Simulation summary

Calculations on Ca3Cu2O5 (Immm) with PBEsol+U yield a centre of the most intense infrared absorption band of 509 cm⁻¹, an I_IR of the strongest band of 1513 km/mol, a total integrated IR intensity of 6327 km/mol and an ω_LO,max of 682 cm⁻¹.

Calculations on CoRuF6 (R-3, #148) with r²SCAN+U and HSE06 yield a centre of the most intense infrared absorption band of 552 cm⁻¹, an I_IR of the strongest band of 1357 km/mol, a total integrated IR intensity of 2614 km/mol and an ω_LO,max of 673 cm⁻¹.

Calculations on double perovskite La2FeCrO6 (P21/c, #14) with r²SCAN+U and HSE06 yield a centre of the most intense infrared absorption band of 382 cm⁻¹, an I_IR of the strongest band of 1140 km/mol, a total integrated IR intensity of 10628 km/mol and an ω_LO,max of 678 cm⁻¹.

With r²SCAN+rVV10 and r²SCAN, we obtain for GaAlSb2 (P-4m2, #115) a centre of the most intense infrared absorption band of 314 cm⁻¹, an I_IR of the strongest band of 281 km/mol, a total integrated IR intensity of 608 km/mol and an ω_LO,max of 340 cm⁻¹.

Calculations on Pb2Pd(SeO3)2Cl2 (P21/c, #14) with DFT (r2SCAN) yield a centre of the most intense infrared absorption band of 711 cm⁻¹, an I_IR of the strongest band of 1318 km/mol, a total integrated IR intensity of 6650 km/mol and an ω_LO,max of 802 cm⁻¹.

Calculations on NaSmTiO4 (P4/nmm, #129) with DFT (r2SCAN) yield a centre of the most intense infrared absorption band of 331 cm⁻¹, an I_IR of the strongest band of 2429 km/mol, a total integrated IR intensity of 7235 km/mol and an ω_LO,max of 908 cm⁻¹.

Calculations on K2CuVS4 (Fddd) with r²SCAN+rVV10 and r²SCAN yield a centre of the most intense infrared absorption band of 470 cm⁻¹, an I_IR of the strongest band of 722 km/mol, a total integrated IR intensity of 1564 km/mol and an ω_LO,max of 503 cm⁻¹.

Calculations on ZnMnWO6 (P42nm) with r²SCAN+U and HSE06 yield a centre of the most intense infrared absorption band of 564 cm⁻¹, an I_IR of the strongest band of 4537 km/mol, a total integrated IR intensity of 14738 km/mol and an ω_LO,max of 870 cm⁻¹.

Calculations on RbCON4H (P-1, #2) with DFT (r2SCAN) yield a centre of the most intense infrared absorption band of 2852 cm⁻¹, an I_IR of the strongest band of 3631 km/mol, a total integrated IR intensity of 5590 km/mol and an ω_LO,max of 2960 cm⁻¹.

Calculations on LiDyW2O8 (P2/c, #13) with DFT (r2SCAN) yield a centre of the most intense infrared absorption band of 576 cm⁻¹, an I_IR of the strongest band of 2154 km/mol, a total integrated IR intensity of 10885 km/mol and an ω_LO,max of 934 cm⁻¹.

Calculations on orthorhombic CsPbBr3 with r²SCAN+rVV10 and r²SCAN yield a centre of the most intense infrared absorption band of 61 cm⁻¹, an I_IR of the strongest band of 173 km/mol, a total integrated IR intensity of 467 km/mol and an ω_LO,max of 155 cm⁻¹.

Calculations on Gd3Lu5O12 (P1, #1) with r²SCAN and HSE06 yield a centre of the most intense infrared absorption band of 279 cm⁻¹, an I_IR of the strongest band of 2125 km/mol, a total integrated IR intensity of 15409 km/mol and an ω_LO,max of 614 cm⁻¹.

Calculations on Rb3In(IO3)6 (P-1, #2) with DFT (r2SCAN) yield a centre of the most intense infrared absorption band of 676 cm⁻¹, an I_IR of the strongest band of 2558 km/mol, a total integrated IR intensity of 14887 km/mol and an ω_LO,max of 829 cm⁻¹.

With DFT (r2SCAN), we obtain for CuInAl4S8 (R3m, #160) a centre of the most intense infrared absorption band of 375 cm⁻¹, an I_IR of the strongest band of 2377 km/mol, a total integrated IR intensity of 7740 km/mol and an ω_LO,max of 459 cm⁻¹.

With DFT (r2SCAN), we obtain for spinel Hf3N4 a centre of the most intense infrared absorption band of 261 cm⁻¹, an I_IR of the strongest band of 5819 km/mol, a total integrated IR intensity of 15351 km/mol and an ω_LO,max of 720 cm⁻¹.

With r²SCAN+rVV10 and r²SCAN, we obtain for AgCuAl2Te4 (I-42m, #121) a centre of the most intense infrared absorption band of 276 cm⁻¹, an I_IR of the strongest band of 1197 km/mol, a total integrated IR intensity of 1639 km/mol and an ω_LO,max of 356 cm⁻¹.